DFT results

Crystal & Space group & Method & Volume [Å³/atom] \\
\hline
HfPtAg2 & I4/mmm & PBEsol & 16.9 \\
tetragonal AgBeCuGeS₄ & I-4 & CAM-B3LYP+SOC & 18.9 \\
BaAg2O2 & I41/amd & PET-OMat-S (machine-learned potential) & 19.3 \\
tetragonal Ag₅Rh & P4/mmm & SevenNet-l3i5 (machine-learned potential) & 17.3 \\